Simulation summary

r2SCAN, for the best-conducting or the mean polarisation predicts that Ti5CN4 (R-3m) (remark: above a zero of ε1 at 2.24 eV that is too damped to count) has a ħω_p of the lowest plasmon (most conductive polarisation or polarisation average) of 12.61 eV. r2SCAN, for the best-conducting or the mean polarisation predicts that ω-Al7Cu2Ru (remark: above a zero of ε1 at 1.19 eV that is too damped to count) has a ħω_p of the lowest plasmon (most conductive polarisation or polarisation average) of 17.39 eV.